DFT results

Q: What does HSE06-D3(BJ)//r2SCAN+rVV10 with a ωB97M-V cluster correction give for the reaction H2S → SH* + H* (dissociative adsorption) on SiO2(0001) (α-quartz, bare, siloxane termination) (A_cell = 1.44 nm²) (remark: not checked against measurements)?
A: The E_ads before reaction (negative = bound) is -0.21 eV.

Q: What does r2SCAN+rVV10 give for one Cr atom on free-standing monolayer h-BN with a six-atom hole (one ring) whose 6 rim atoms each carry one H (remark: not checked against measurements)?
A: The permeation barrier across the sheet, referenced to the landing site is 1.05 eV.

Q: What does r2SCAN meta-GGA give for polar o-Hf0.5Zr0.5O2 co-doped on the cation sublattice with Ga (3.12%) and Ta (3.12%) (cell relaxed to zero stress, single Hf15Zr15GaTaO64 SQS, all units switched together through Pbcm, oxygen penetrating the cation planes) (remark: the same calculation in r2SCAN+rVV10 missed its lab check; real films switch at far lower fields)?
A: The intrinsic switching field from the maximum slope of the energy path, forward is 15.3 MV/cm and the theoretical intrinsic coercivity from the steepest slope of the polarization-reversal path, backward is 15.0 MV/cm.

Task: estimate the LC-ωPBE-D3(BJ)/SMD//B3LYP-D4 result for the aqueous cleavage of the Si-O bond of SiF3-OSO2OH (a cluster model of SiO2 in sulfuric acid) by HF (3 further explicit waters, etchant at 1 mol/L, associative path) (remark: this method missed its lab check).
Answer: complexation free energy at 25 °C (reactant complex minus separated reactants) -38.5 kJ/mol, G(TS1) − ΣG(isolated reactants) at 25 °C (Si–F bond formation and 2 H transfers) -18.0 kJ/mol, relative Gibbs energy of the intermediate adduct (25 °C, separated reactants taken as zero) -57.8 kJ/mol and Gibbs free energy change from the separated reactants to the product complex at 25 °C -56.5 kJ/mol